Simulation summary

- Zr4FeCo (I422, No. 97): r2SCAN calculated band gap 0.0 eV
- NaGe2N3 (Cmc21, No. 36): HSE06 calculated band gap 4.0 eV
- CsCrVI6 (P312, No. 149): HSE06 calculated band gap 1.6 eV
- MgMn2(PO4)2 (C2/c, No. 15): HSE06 calculated band gap 4.8 eV
- GeV2Br6 (C2/m, No. 12): HSE06 calculated band gap 3.3 eV
- Ce2Rh3Bi5 (Cmc21, No. 36): r2SCAN calculated band gap 0.0 eV
- quaternary Heusler MnFeNiGa: r2SCAN calculated band gap 0.0 eV
- NaTl2AcBr6 (P21/c, No. 14): r2SCAN+rVV10 calculated band gap 4.1 eV
- Rb2AsBr5 (I4mm): HSE06 calculated band gap 3.3 eV
- SrAuSn (C2/m, No. 12): r2SCAN calculated band gap 0.0 eV
- SrY2Mg9 (R-3m, No. 166): r2SCAN calculated band gap 0.0 eV
- Ba2OSe (P4/nmm, No. 129): HSE06 calculated band gap 3.0 eV
- CrCmO3 (Pnma): HSE06 calculated band gap 4.3 eV
- PdO2 (P63mc): HSE06 calculated band gap 2.6 eV
- Na3AsOS3 (Cmc21, No. 36): HSE06 calculated band gap 3.4 eV
- Cs2BaZn3F12 (R-3m, No. 166): HSE06 calculated band gap 0.0 eV
- TiPt (Pnma, No. 62): r2SCAN calculated band gap 0.0 eV
- Na2LiCeF8 (P2/m, No. 10): HSE06 calculated band gap 4.3 eV
- orthorhombic calcium metagermanate perovskite: GW (G0W0@r2SCAN) calculated band gap 4.5 eV
- Ba3Al2(PO4)4 (P-1, No. 2): HSE06 calculated band gap 6.9 eV
- La9In5S21 (R3, No. 146): HSE06 calculated band gap 2.8 eV
- ScHf2TiP4 (P2/m, No. 10): r2SCAN calculated band gap 0.0 eV
- KBa2Ni2F9 (R3m): HSE06 calculated band gap 6.4 eV
- Sr4Au2O (I4/mmm, No. 139): HSE06 calculated band gap 0.0 eV